Calculated properties

Compound & Space group & Theory & E_form [eV/atom] \\
\hline
Cu10MgO26P6 & P-1 & r2SCAN+U & -1.77 \\
PdHgAg2Cl6 & P-1 & r2SCAN+rVV10 & -0.70 \\
CeCdAs2O8 & I-4m2 & DFT-r2SCAN & -1.98 \\
Cs3P6N11 & P4_132 & DFT-r2SCAN & -0.77 \\
NbTaC & C2/m & DFT-r2SCAN & -0.64 \\
D03 Fe3Co & Fm-3m & DFT-r2SCAN & -0.11 \\
Y4Ni3C5 & C2/m & DFT-r2SCAN & -0.42 \\
SnPt3Ba3 & Cmcm & DFT-r2SCAN & -0.83 \\